Crystal	Symmetry	System	Method	Remark	Specific surface energy [J/m^2]
Al5P4As(100)	No. 82	film 4.4 angstroms in thickness	DFT-PBEsol	-	1.2
BaSi2(11-20)	No. 191	film 4.1 angstroms in thickness	DFT-PBE	doubtful: it includes the strain energy of another functional's geometry	0.5
B2 RuAl	Pm-3m	(110) surface, 4.2 Å film	PET-OMAD-S (machine-learned potential)	-	2.4
LiLaSb2(100)	No. 129	film 6.5 angstroms in thickness	DFT-PBEsol	-	1.0
HfZrS4(010)	No. 11	film 5.6 angstroms in thickness	DFT-PBE	doubtful: it includes the strain energy of another functional's geometry	0.9
α-AlH3(11-20)	-	film 4.4 angstroms in thickness	DFT-r2SCAN	doubtful: it includes the strain energy of another functional's geometry	0.7
Ni3Sn2	Pnma	(001) surface, 16.4 Å film	DFT-r2SCAN	-	1.3
Fe2CoNi(110)	No. 123	film 3.6 angstroms in thickness	DFT-PBE	-	2.3